Task: estimate the scalar-relativistic MP2 result for an isolated pair of neutral Sc and Pd atoms (lowest electronic state found, classical scattering by the repulsive part of the potential, by centre-of-mass energy) (remark: not checked against measurements; far from CCSD(T), as second order isn't enough).
Answer: diffusion cross section at 100 eV 3.80 Å², diffusion cross section at 300 eV 2.42 Å², diffusion cross section at 1000 eV 1.36 Å² and diffusion cross section at 3000 eV 0.689 Å²

Q: What does scalar-relativistic ωB97M-V give for the Ge + Pt system (two neutral atoms in free space) (lowest electronic state found, classical scattering by the repulsive part of the potential, by centre-of-mass energy) (remark: not checked against measurements)?
A: The diffusion cross section at 100 eV is 4.65 Å², the diffusion cross section at 300 eV is 3.07 Å², the diffusion cross section at 1000 eV is 1.73 Å² and the diffusion cross section at 3000 eV is 0.969 Å².

Task: estimate the scalar-relativistic LDA result for the Mg + Rh system (two neutral atoms in free space) (lowest electronic state found, classical scattering by the repulsive part of the potential, by centre-of-mass energy) (remark: not checked against measurements).
Answer: diffusion cross section at 100 eV 3.45 Å², diffusion cross section at 300 eV 2.08 Å², diffusion cross section at 1000 eV 1.03 Å² and diffusion cross section at 3000 eV 0.493 Å²

Task: estimate the scalar-relativistic LDA result for an isolated pair of neutral Mg and Os atoms (lowest electronic state found, classical scattering by the repulsive part of the potential, by centre-of-mass energy) (remark: not checked against measurements).
Answer: diffusion cross section at 100 eV 3.70 Å², diffusion cross section at 300 eV 2.27 Å², diffusion cross section at 1000 eV 1.17 Å² and diffusion cross section at 3000 eV 0.591 Å²

Q: What does scalar-relativistic LDA give for the O + Ga system (two neutral atoms in free space) (lowest electronic state found, classical scattering by the repulsive part of the potential, by centre-of-mass energy) (remark: not checked against measurements)?
A: The diffusion cross section at 100 eV is 2.30 Å², the diffusion cross section at 300 eV is 1.32 Å², the diffusion cross section at 1000 eV is 0.633 Å² and the diffusion cross section at 3000 eV is 0.287 Å².

Task: estimate the scalar-relativistic CCSD(T) result for the Co + I system (two neutral atoms in free space) (lowest electronic state found, classical scattering by the repulsive part of the potential, by centre-of-mass energy) (remark: not checked against measurements).
Answer: diffusion cross section at 100 eV 4.40 Å²

Q: What does scalar-relativistic r²SCAN give for the Ar + Au system (two neutral atoms in free space) (lowest electronic state found, classical scattering by the repulsive part of the potential, by centre-of-mass energy) (remark: not checked against measurements)?
A: The diffusion cross section at 100 eV is 4.35 Å², the diffusion cross section at 300 eV is 2.71 Å², the diffusion cross section at 1000 eV is 1.49 Å² and the diffusion cross section at 3000 eV is 0.772 Å².

Task: estimate the scalar-relativistic CCSD(T) result for an isolated pair of neutral C and Sn atoms (lowest electronic state found, classical scattering by the repulsive part of the potential, by centre-of-mass energy) (remark: not checked against measurements).
Answer: diffusion cross section at 100 eV 2.72 Å², diffusion cross section at 300 eV 1.56 Å², diffusion cross section at 1000 eV 0.759 Å² and diffusion cross section at 3000 eV 0.330 Å²